| crystal | symmetry | system | method | remark | result | experiment |
|---|---|---|---|---|---|---|
| corundum-type V$_2$O$_3$ | - | - | r2SCAN+rVV10 | - | net magnetization 0.80 Bohr magnetons per atom | - |
| ZrNb$_2$Si$_6$ | #21 | - | PET-MAD-S 1.6 (machine-learned potential) | - | K$_0$ 148 GPa | - |
| YLuO$_3$ | #62 | +1.5% (001) biaxial strain | r²SCAN | - | energy difference ΔE with respect to the unstrained lattice 5.380 meV atom⁻¹; average in-plane normal stress (+ tensile, − compressive) 4.177 GPa | - |
| ErFe2Si2 | I4/mmm, #139 | -1% biaxial strain in the (001) plane | r²SCAN | doubtful: it relaxed to a cell whose proportions differ from the given one's by over 8% | net magnetization 1.53 Bohr magnetons per atom | - |
| In$_2$O$_3$ | #194 | - | BLYP | - | lowest zone-center optical phonon frequency (negative if imaginary) 63.17 cm^-1 | - |
| Rb$_2$NaAlH$_6$ | #225 | - | PBEsol | - | orientationally averaged electronic relative permittivity ε$_r$,∞ 3.496; static refractive index n(0) averaged over directions 1.870; refractive index difference n$_e$ − n$_o$ 0.000 | - |
| rocksalt ZrC | - | -3% (110) biaxial strain | PBEsol | - | lowest zone-center optical phonon frequency (negative if imaginary) 431.6 cm^-1 | - |
| LaAgMgAl$_4$ | #123 | - | r²SCAN | - | lowest zone-center optical phonon frequency (negative if imaginary) 86.13 cm^-1 | - |
| Zn$_4$TaNbN$_6$ | #5 | - | r²SCAN | without LO-TO splitting | maximum zone-center phonon frequency (no LO-TO splitting) 786 cm^-1 | - |
| delafossite CuAlO2 | R-3m | +1.6% uniaxial strain along [11-20] | PBEsol | - | energy difference ΔE with respect to the unstrained lattice 2.064 meV atom⁻¹; uniaxial tensile stress (negative in compression) 4.112 GPa | - |
| Li$_3$YSc$_2$S$_3$Te$_3$ | #157 | - | HLE16 | - | orientationally averaged electronic relative permittivity ε$_r$,∞ 6.254; static refractive index n(0) averaged over directions 2.501 | - |
| Nb$_4$W | #87 | +1.5% biaxial strain in (001), no Poisson relaxation | MACE-MPA-0 (machine-learned potential) | without LO-TO splitting | maximum zone-center phonon frequency (no LO-TO splitting) 207 cm^-1 | - |
| W2IrRh | P4/mmm | - | MS-PBEl | - | density of states N(E) averaged over approximately E$_F$ ± 0.2 eV 0.427 states/eV per atom; mean Fermi velocity ⟨v$_F$⟩ 7.483 10⁵ m/s | - |
| Mn$_2$PtPd | #123 | - | PBEsol | not the ground state | ΔE$_f$ -0.16 eV per atom | - |
| Ta$_2$AlC MAX phase | #194 | - | r²SCAN | - | ρ(300 K) 13.6 μΩ-cm | resistivity 23 μΩ cm (273 K) |
| delafossite LaCuO$_2$ | - | - | LDA | - | orientationally averaged electronic relative permittivity ε$_r$,∞ 4.816; static refractive index n(0) averaged over directions 2.195; refractive index difference n$_e$ − n$_o$ -0.091 | - |
| CaZn$_3$O$_4$ | #215 | - | rigid-ion Morse (force field) | without LO-TO splitting | maximum zone-center phonon frequency (no LO-TO splitting) 646 cm^-1 | - |
| β-Sn | - | - | PBEsol | - | ab-plane ρ × λ 7.943 10⁻¹⁶ Ω m²; ρ$_0$ × λ (∥ c) 9.402 10⁻¹⁶ Ω m² | - |
| Hf3SSe2Te3 | P3m1 | -4.5% biaxial strain in the (0001) plane | optB86b-vdW | - | density of states N(E) averaged over approximately E$_F$ ± 0.2 eV 0.277 states/eV per atom | - |
| CaPdRhP$_2$ | #119 | - | WC | - | density of states N(E) averaged over approximately E$_F$ ± 0.2 eV 0.529 states/eV per atom | - |
| ScGaAl$_2$N$_4$ | #156 | under uniaxial strain of +1% in the [0001] direction | r²SCAN | without LO-TO splitting | maximum zone-center phonon frequency (no LO-TO splitting) 779 cm^-1 | - |
| Ag$_3$TeSe$_3$Br | #160 | - | PET-OMat-S (machine-learned potential) | - | K$_0$ 30 GPa | - |
| NiSi2 | Fm-3m | - | MS0 | - | theoretical band gap E$_g$ 0.00 eV | - |
| CaCuGe | #129 | - | HSE06 | - | ΔE$_f$ -0.44 eV per atom | - |
| Ti2TaNbCu8 | C2/m | - | r²SCAN | - | ΔE$_f$ -0.07 eV per atom | - |
| Sb3O4Br | P4/mmm | - | PBEsol | without LO-TO splitting | maximum zone-center phonon frequency (no LO-TO splitting) 505 cm^-1 | - |
| trigonal ReSn2S2Se4 | P3m1, #156 | - | r2SCAN+rVV10 | - | K$_0$ 31 GPa | - |
| MoAg$_3$ | #47 | - | PBEsol | - | K$_0$ 154 GPa | - |
| Ba2SrAu | P4/mmm | - | PET-MAD-S 1.6 (machine-learned potential) | without LO-TO splitting | maximum zone-center phonon frequency (no LO-TO splitting) 85 cm^-1 | - |
| NbCo$_2$Pt | #225 | - | LAK | - | net magnetization 0.94 Bohr magnetons per atom | - |
| TiTaWRu3 | P3m1 | - | r²SCAN | - | crystallographic density D$_x$ 13.19 g/cc; ⟨d$_{NN}$⟩ 2.630 Å; cell length a 4.367 Å; length of lattice vector c 5.456 Å; W-site bond length averaged over the 14 nearest neighbours 2.869 Å | - |
| Ba2ZrTiN4 | P4mm | - | HSE06 | - | theoretical band gap E$_g$ 1.95 eV | - |